cubic rubidium tetrahydroborate (No. 216)
functional: WC
average volume per atom: 13 Å³ per atom

MnTe5 (No. 10)
functional: r2SCAN
average volume per atom: 32 Å³ per atom